Simulation summary

reduced-density amorphous InGaZnO4 (ρ = 5.24 g cm⁻³), Zn atom (neighbours O at 1.94, 1.95, 1.96 and 2.07 Å; nearest metal Ga at 2.63 Å; 4.95 Å from the defect) at an O vacancy holding one H (charge 0; as H on metal; the missing O was bonded to 2 In and 1 Ga; nearest metals Ga at 2.0 Å, In at 2.3 Å, In at 2.9 Å, Ga at 3.0 Å and In at 3.5 Å); LAK on r2SCAN geometries (remark: a learned potential made the glass; it may ionize in a larger cell; this form is never the stable one in HSE06); site-projected s spin magnetisation (PAW sphere): 0.005 electrons; atomic p spin population (PAW sphere): 0.003 electrons; d-orbital spin population in the atom's PAW sphere: 0.009 electrons